Simulation summary

| Crystal | Space group | Case | Theory | Result |
|---|---|---|---|---|
| Sr₂N | R3̄m | spin-orbit: if heavy | DFT-r2SCAN | minimum eigenvalue of the electron-phonon resistivity tensor ρe-ph at room temperature 5.80 micro-ohm cm; resistivity anisotropy ρ_max/ρ_min 16.20; Ziman resistivity ρe-ph at T = 77 K (r²SCAN plus SOC correction, if any) 1.15 micro-ohm cm; temperature coefficient of the phonon-limited resistivity at room temperature (r2SCAN, with any spin-orbit correction) 0.385 % per K; electron transport relaxation time τtr at room temperature (Drude model, r2SCAN, incl. any SOC correction) 84.9 fs; ħω_p (r2SCAN, incl. any SOC correction) 2.61 eV |
| BeZr₂BN | R3m | - | DFT-PBEsol | minimum eigenvalue of the electron-phonon resistivity tensor ρe-ph at room temperature 10.25 micro-ohm cm; resistivity anisotropy ρ_max/ρ_min 1.24; ρph(77 K) from Ziman's resistivity formula 0.59 micro-ohm cm; phonon-limited TCR at room temperature 0.495 % per K; Drude scattering time τ at room temperature 34.7 fs; plasma frequency (PBEsol) 3.46 eV |
| Ag₂Ti₅C₃ | R3̄m | - | DFT-PBEsol | minimum eigenvalue of the electron-phonon resistivity tensor ρe-ph at room temperature 36.48 micro-ohm cm; resistivity anisotropy ρ_max/ρ_min 2.43; ρph(77 K) from Ziman's resistivity formula 5.42 micro-ohm cm; phonon-limited TCR at room temperature 0.416 % per K; Drude scattering time τ at room temperature 12.9 fs; plasma frequency (PBEsol) 2.89 eV |
| Al₂Zn₂CaGe₂ | P6̄m2 | - | DFT-r2SCAN | minimum eigenvalue of the electron-phonon resistivity tensor ρe-ph at room temperature 15.75 micro-ohm cm |
| Al₅GaY₂ | Amm2 | - | DFT-PBEsol | minimum eigenvalue of the electron-phonon resistivity tensor ρe-ph at room temperature 11.94 micro-ohm cm; resistivity anisotropy ρ_max/ρ_min 2.47; ρph(77 K) from Ziman's resistivity formula 2.42 micro-ohm cm; phonon-limited TCR at room temperature 0.381 % per K; Drude scattering time τ at room temperature 14.4 fs; plasma frequency (PBEsol) 4.23 eV |
| CaSc4B4ON2 | P-3m1 | spin-orbit: if heavy | DFT-r2SCAN | minimum eigenvalue of the electron-phonon resistivity tensor ρe-ph at room temperature 17.39 micro-ohm cm; resistivity anisotropy ρ_max/ρ_min 215.98; Ziman resistivity ρe-ph at T = 77 K (r²SCAN plus SOC correction, if any) 0.83 micro-ohm cm; temperature coefficient of the phonon-limited resistivity at room temperature (r2SCAN, with any spin-orbit correction) 0.519 % per K; electron transport relaxation time τtr at room temperature (Drude model, r2SCAN, incl. any SOC correction) 18.9 fs; ħω_p (r2SCAN, incl. any SOC correction) 3.15 eV |
| VTiB₄ | P6/mmm | - | DFT-r2SCAN | minimum eigenvalue of the electron-phonon resistivity tensor ρe-ph at room temperature 7.58 micro-ohm cm; resistivity anisotropy ρ_max/ρ_min 1.17; r2SCAN electron-phonon resistivity at 77 K in the Ziman approximation 0.30 micro-ohm cm; phonon-limited temperature coefficient of resistivity α (r2SCAN, 300 K) 0.505 % per K; Drude relaxation time at room temperature (r2SCAN) 19.0 fs; Drude plasma frequency calculated with r2SCAN 5.68 eV |
| L10 PdZn | P4/mmm | spin-orbit: if heavy | DFT-r2SCAN | minimum eigenvalue of the electron-phonon resistivity tensor ρe-ph at room temperature 2.66 micro-ohm cm; resistivity anisotropy ρ_max/ρ_min 1.87; Ziman resistivity ρe-ph at T = 77 K (r²SCAN plus SOC correction, if any) 0.71 micro-ohm cm; temperature coefficient of the phonon-limited resistivity at room temperature (r2SCAN, with any spin-orbit correction) 0.352 % per K; electron transport relaxation time τtr at room temperature (Drude model, r2SCAN, incl. any SOC correction) 23.0 fs; ħω_p (r2SCAN, incl. any SOC correction) 7.43 eV |
| Ni₂Co | P3̄m1 | - | DFT-PBEsol | minimum eigenvalue of the electron-phonon resistivity tensor ρe-ph at room temperature 1.81 micro-ohm cm; average current spin polarisation with electron–phonon scattering alone 84 %; absolute value of the average spin polarisation of the phonon-limited current 84 %; highest spin polarisation of the phonon-limited conductivity along any direction 90 % |
| Ga₂In₇Ni₉ | P6/mmm | - | DFT-r2SCAN | minimum eigenvalue of the electron-phonon resistivity tensor ρe-ph at room temperature 3.26 micro-ohm cm; resistivity anisotropy ρ_max/ρ_min 8.99; r2SCAN electron-phonon resistivity at 77 K in the Ziman approximation 1.23 micro-ohm cm; phonon-limited temperature coefficient of resistivity α (r2SCAN, 300 K) 0.362 % per K; Drude relaxation time at room temperature (r2SCAN) 24.0 fs; Drude plasma frequency calculated with r2SCAN 5.06 eV |
| L12 FeNi3 | Pm-3m | - | DFT-PBEsol | minimum eigenvalue of the electron-phonon resistivity tensor ρe-ph at room temperature 2.05 micro-ohm cm; average current spin polarisation with electron–phonon scattering alone 92 %; absolute value of the average spin polarisation of the phonon-limited current 92 %; highest spin polarisation of the phonon-limited conductivity along any direction 92 % |
| TaHoB₄ | P6/mmm | - | DFT-r2SCAN | minimum eigenvalue of the electron-phonon resistivity tensor ρe-ph at room temperature 6.74 micro-ohm cm; resistivity anisotropy ρ_max/ρ_min 1.93; r2SCAN electron-phonon resistivity at 77 K in the Ziman approximation 0.70 micro-ohm cm; phonon-limited temperature coefficient of resistivity α (r2SCAN, 300 K) 0.496 % per K; Drude relaxation time at room temperature (r2SCAN) 27.6 fs; Drude plasma frequency calculated with r2SCAN 4.70 eV |
| InAgMg₂ | P4/mmm | spin-orbit: if heavy | DFT-r2SCAN | minimum eigenvalue of the electron-phonon resistivity tensor ρe-ph at room temperature 7.28 micro-ohm cm; resistivity anisotropy ρ_max/ρ_min 1.54; Ziman resistivity ρe-ph at T = 77 K (r²SCAN plus SOC correction, if any) 1.66 micro-ohm cm; temperature coefficient of the phonon-limited resistivity at room temperature (r2SCAN, with any spin-orbit correction) 0.348 % per K; electron transport relaxation time τtr at room temperature (Drude model, r2SCAN, incl. any SOC correction) 10.2 fs; ħω_p (r2SCAN, incl. any SOC correction) 7.63 eV |
| Mo₄N₃ | Imm2 | - | DFT-r2SCAN | minimum eigenvalue of the electron-phonon resistivity tensor ρe-ph at room temperature 38.97 micro-ohm cm |
| Sc₃Se₄ | Cmmm | - | DFT-r2SCAN | minimum eigenvalue of the electron-phonon resistivity tensor ρe-ph at room temperature 27.19 micro-ohm cm |
| ScS | P6₃/mmc | spin-orbit: if heavy | DFT-r2SCAN | minimum eigenvalue of the electron-phonon resistivity tensor ρe-ph at room temperature 18.98 micro-ohm cm; resistivity anisotropy ρ_max/ρ_min 1.78; Ziman resistivity ρe-ph at T = 77 K (r²SCAN plus SOC correction, if any) 2.69 micro-ohm cm; temperature coefficient of the phonon-limited resistivity at room temperature (r2SCAN, with any spin-orbit correction) 0.391 % per K; electron transport relaxation time τtr at room temperature (Drude model, r2SCAN, incl. any SOC correction) 11.7 fs; ħω_p (r2SCAN, incl. any SOC correction) 3.95 eV |
| Zr3BeB5 | P-62m | - | DFT-PBEsol | minimum eigenvalue of the electron-phonon resistivity tensor ρe-ph at room temperature 7.49 micro-ohm cm; resistivity anisotropy ρ_max/ρ_min 1.48; ρph(77 K) from Ziman's resistivity formula 0.44 micro-ohm cm; phonon-limited TCR at room temperature 0.508 % per K; Drude scattering time τ at room temperature 27.2 fs; plasma frequency (PBEsol) 4.63 eV |
| Na₈CsBr | R3m | - | DFT-r2SCAN | minimum eigenvalue of the electron-phonon resistivity tensor ρe-ph at room temperature 8.85 micro-ohm cm; resistivity anisotropy ρ_max/ρ_min 29.13; r2SCAN electron-phonon resistivity at 77 K in the Ziman approximation 2.90 micro-ohm cm; phonon-limited temperature coefficient of resistivity α (r2SCAN, 300 K) 0.341 % per K; Drude relaxation time at room temperature (r2SCAN) 21.9 fs; Drude plasma frequency calculated with r2SCAN 4.14 eV |
| Au₇Rb₃ | Cmmm | - | DFT-r2SCAN | minimum eigenvalue of the electron-phonon resistivity tensor ρe-ph at room temperature 18.98 micro-ohm cm |
| ZnPdSc | Cmcm | - | DFT-r2SCAN | minimum eigenvalue of the electron-phonon resistivity tensor ρe-ph at room temperature 12.06 micro-ohm cm; resistivity anisotropy ρ_max/ρ_min 1.89; r2SCAN electron-phonon resistivity at 77 K in the Ziman approximation 2.91 micro-ohm cm; phonon-limited temperature coefficient of resistivity α (r2SCAN, 300 K) 0.358 % per K; Drude relaxation time at room temperature (r2SCAN) 11.8 fs; Drude plasma frequency calculated with r2SCAN 4.86 eV |
| ScCaC | R3m | spin-orbit: if heavy | DFT-r2SCAN | minimum eigenvalue of the electron-phonon resistivity tensor ρe-ph at room temperature 19.12 micro-ohm cm; resistivity anisotropy ρ_max/ρ_min 5.54; Ziman resistivity ρe-ph at T = 77 K (r²SCAN plus SOC correction, if any) 2.49 micro-ohm cm; temperature coefficient of the phonon-limited resistivity at room temperature (r2SCAN, with any spin-orbit correction) 0.414 % per K; electron transport relaxation time τtr at room temperature (Drude model, r2SCAN, incl. any SOC correction) 28.4 fs; ħω_p (r2SCAN, incl. any SOC correction) 2.56 eV |